Computed values

Ge2N3Na (#8), point defect H_i | the study of a defect (r2SCAN, against HSE06's band edges) | formation energy of the defect with the Fermi level at mid-gap, under growth conditions that favour it: 0.47 eV